[r2SCAN] In2GaSb2As (Imm2, #44): average volume per atom = 30.8 Å³/atom
[PBE+D3(BJ)] ordered GaSe0.5S0.5 (P3m1, #156), -4.5% biaxial strain in the (0001) plane: average volume per atom = 21.6 Å³/atom